rhombohedral Cd2Mg2S3Te (R3m, No. 160), substitutional I on the Te site (I_Te), site fraction 1/4 | r2SCAN+D3(BJ) (remark: doubtful: it includes the strain energy of another functional's geometry) | substitution energy E_sub 0.7 eV
rhombohedral Ga5In3P6As2 (R3m, No. 160) | r²SCAN | cell length a 4.007 Å | lattice parameter c 79.05 Å
ZnAl3 (C2/m), (010) surface, 7.0 Å film | vdW-DF3-opt1 (remark: doubtful: it includes the strain energy of another functional's geometry) | specific surface energy 1.0 J m⁻²
tetragonal Pb2SSe (I41/amd, No. 141) | optB88-vdW (remark: doubtful: it includes the strain energy of another functional's geometry) | ΔE_f -0.7 eV/atom
TaW2MoP4 (P3m1), B substituting for P (next to 3 Mo and 3 W), 1 in 16 | GGA-PBEsol | substitution energy E_sub 0.7 eV
BaSr7Ti8O24 (Pm-3m), neutral O vacancy (site 1 of 2), 40-atom cell, from the pure elements | r²SCAN (remark: doubtful: the cells may be in different spin or electronic states, so their differences needn't come from the stated change) | defect formation energy 5.8 eV
tetragonal Nb3Si2 (P4/mbm, No. 127) | TM | DOS within ~0.4 eV of E_F 0.586 states/eV per atom
trigonal CoAgCs2I6 (P-3m1, No. 164) | SevenNet-l3i5+D3(BJ) (machine-learned potential) | ΔE_f -1.0 eV/atom